crystal; space group; case; method; remark; result; experimental value
Sc2PdZn; P4/mmm, #123; -; HSE06 hybrid DFT; -; density of states within about 0.4 eV of the Fermi level 0.508 states/eV per atom; -
CsRb2Au3As2; R-3m, #166; -; SCAN; -; theoretical band gap 1.41 eV; -
LiIn2AsTe2; I-4m2, #119; -; BEEF-vdW; -; "hole mass (harmonic mean over directions) 0.192 m_e; shear modulus (Hill average) 14.28 GPa; Young's modulus (Hill average) 36.90 GPa; elastic constant C11 58.71 GPa; elastic constant C12 11.91 GPa"; -
SnMoTe4; Pmmn, #59; -; rVV10; -; volume 30.5 Å³ per atom; -
Li3TaSSe3; R3m, #160; -; HSE06 hybrid DFT; -; theoretical smallest direct gap 3.999 eV; -
barium monoxide (BaO); P63mc, #186; -; DD-RSH-CAM; -; theoretical smallest direct gap 5.220 eV; BaO (NaCl type, Fm-3m): smallest direct gap 3.98 eV (single crystal, 2 K, direct gap at X point)
V4In3; P6/mmm, #191; lattice fixed to that of Ti4In3; r2SCAN meta-GGA; doubtful; net moment 0.59 μB per atom; -
RbOsF6; R-3m, #166; -; SevenNet-l3i5 (machine-learned potential); without LO-TO splitting; top optical phonon 643 cm⁻¹; -
AlPO3Se; P1, #1; -; DFT (PBEsol); -; volume 18.0 Å³ per atom; -
TaCu5Al4; P4/mmm, #123; -; DFT (PBEsol); without LO-TO splitting; top optical phonon 309 cm⁻¹; -
Ti2NbGe6; C222, #21; -; HSE06 hybrid DFT; -; theoretical band gap 0.00 eV; -
AgInI4; I-4, #82; at a pressure of 3 GPa; HISS+SOC; -; theoretical band gap 2.66 eV; -